Simulation summary

| formula | symmetry | system | functional | result |
|---|---|---|---|---|
| Zr$_4$AlC$_2$Sb | P$\bar{6}$m2 | (11$\bar{2}$0) surface, 6.7 Å film | r2SCAN | mean distance to the nearest neighbour 2.341 Å; distance between the film's outermost nuclei 5.805 Å; shortest distance between two atoms 2.148 Å |
| WPd$_5$Cu$_4$ | P4/mmm | (110) surface, 3.9 Å film | r2SCAN | mean distance to the nearest neighbour 2.539 Å; distance between the film's outermost nuclei 2.057 Å; shortest distance between two atoms 2.521 Å |
| CoPtNi2 | I-4m2 | (100) surface, 7.2 Å film | r2SCAN | mean distance to the nearest neighbour 2.497 Å; distance between the film's outermost nuclei 5.447 Å; shortest distance between two atoms 2.474 Å |
| Ti4Ta4W3 | C2/m | (110) surface, 13.4 Å film | r2SCAN | mean distance to the nearest neighbour 2.664 Å; distance between the film's outermost nuclei 12.61 Å; shortest distance between two atoms 2.607 Å |
| MgZn$_2$Te$_3$ | I$\bar{4}$m2 | (100) surface, 10.9 Å film | HSE06 | mean distance to the nearest neighbour 2.654 Å; distance between the film's outermost nuclei 9.283 Å; shortest distance between two atoms 2.598 Å |
| WAlO$_4$ | P2$_1$/c | (010) surface, 6.8 Å film | r2SCAN | mean distance to the nearest neighbour 1.844 Å; distance between the film's outermost nuclei 6.494 Å; shortest distance between two atoms 1.797 Å |
| RbK2OsO4 | I-4m2 | (100) surface, 12.7 Å film | r2SCAN | mean distance to the nearest neighbour 2.163 Å; distance between the film's outermost nuclei 11.57 Å; shortest distance between two atoms 1.787 Å |
| hexagonal CsIrS2 (cesium iridium sulfide) | P6_3/mmc | (11-20) slab, 9.4 Å thick | r2SCAN | mean distance to the nearest neighbour 2.585 Å; distance between the film's outermost nuclei 9.159 Å; shortest distance between two atoms 2.249 Å |
| Sc$_2$InN$_3$ | C2/c | (010) surface, 4.8 Å film | r2SCAN | mean distance to the nearest neighbour 2.184 Å; distance between the film's outermost nuclei 3.243 Å; shortest distance between two atoms 2.146 Å |
| Pt$_2$Cu | - | (0001) thin film, about 13 Å thick, with Au for the outermost Pt | PBEsol | mean distance to the nearest neighbour 2.645 Å; height between the outermost atoms 11.00 Å; distance from a replaced site to the nearest atom of the rest of the film 2.703 Å |
| Co$_5$PdNi$_6$ | Cmmm | (010) surface, 5.2 Å film | r2SCAN | mean distance to the nearest neighbour 2.465 Å; distance between the film's outermost nuclei 3.672 Å; shortest distance between two atoms 2.441 Å |
| Tl5F3Br2 | C2/m | (010) surface, 6.4 Å film | PBEsol | mean distance to the nearest neighbour 2.600 Å; distance between the film's outermost nuclei 4.934 Å; shortest distance between two atoms 2.395 Å |
| Sc$_2$RhZn | P4/mmm | (110) surface, 4.6 Å film | r2SCAN | mean distance to the nearest neighbour 2.661 Å; distance between the film's outermost nuclei 2.358 Å; shortest distance between two atoms 2.622 Å |
| Cs$_2$PtHgBr$_6$ | I4/mmm | (100) surface, 11.7 Å film | r2SCAN | mean distance to the nearest neighbour 2.730 Å; distance between the film's outermost nuclei 11.29 Å; shortest distance between two atoms 2.445 Å |
| CrRh$_8$ | - | (100) thin film, about 8 Å thick ({110} on the underlying cubic axes), with Au for the outermost Rh | PBEsol | mean distance to the nearest neighbour 2.564 Å; height between the outermost atoms 6.991 Å; distance from a replaced site to the nearest atom of the rest of the film 2.745 Å |
| Hf2Ta3 | - | (001) film, about 9 Å thick ({433} on the underlying cubic axes), with Zr for the outermost Hf | PBEsol | mean distance to the nearest neighbour 2.742 Å; height between the outermost atoms 7.979 Å; distance from a replaced site to the nearest atom of the rest of the film 2.859 Å |
| MgCeCu2 | P63/mmc | (10-10) surface, 3.9 Å film | PBEsol | mean distance to the nearest neighbour 2.535 Å; distance between the film's outermost nuclei 2.937 Å; shortest distance between two atoms 2.408 Å |
| SrTl | Pm-3m | (110) surface, 11.4 Å film | r2SCAN | mean distance to the nearest neighbour 3.454 Å; distance between the film's outermost nuclei 8.823 Å; shortest distance between two atoms 3.412 Å |
| ScPdSi | P$\bar{6}$m2 | (11$\bar{2}$0) surface, 6.3 Å film | r2SCAN | mean distance to the nearest neighbour 2.544 Å; distance between the film's outermost nuclei 4.371 Å |
| Rh$_2$CoAl | Fm$\bar{3}$m | (110) surface, 4.2 Å film | r2SCAN | mean distance to the nearest neighbour 2.485 Å; distance between the film's outermost nuclei 2.181 Å; shortest distance between two atoms 2.473 Å |
| ordered W$_{0.5}$Mo$_{0.5}$S$_{0.5}$Te$_{1.5}$ | P2$_1$/m | two-dimensional (2D) nanosheet, 1 layer | r2SCAN+rVV10 | mean distance to the nearest neighbour 2.562 Å; height between the outermost atoms 3.742 Å; lattice constant a 3.450 Å; lattice constant b 5.954 Å |
| CsY2TlSe4 | P-6m2 | (11-20) surface, 6.2 Å film | r2SCAN | mean distance to the nearest neighbour 2.895 Å; distance between the film's outermost nuclei 5.345 Å; shortest distance between two atoms 2.695 Å |
| RhAsS | P213 | (110) surface, 8.1 Å film | r2SCAN | mean distance to the nearest neighbour 2.322 Å; distance between the film's outermost nuclei 7.888 Å; shortest distance between two atoms 2.221 Å |
| CuCoS$_2$ | - | (11$\bar{2}$0) thin film, about 12 Å thick (on the ordered crystal's own axes), with Cd for the outermost Co | PBEsol | mean distance to the nearest neighbour 2.159 Å; height between the outermost atoms 10.52 Å; distance from a replaced site to the nearest atom of the rest of the film 2.458 Å |